DFT results

GGA-PBEsol predicts that cubic intermetallic Ti5Rh3 (Im-3m) has a bulk elastic modulus of 186 GPa.